Computed values

With optB88-vdW, we obtain for Ni2In (Fd-3m) a density of states N(E) averaged over approximately EF ± 0.2 eV of 1.377 states/eV per atom.
Calculations on HfZr₂N (C2) with MS-PBEl yield a density of states N(E) averaged over approximately EF ± 0.2 eV of 0.515 states/eV per atom.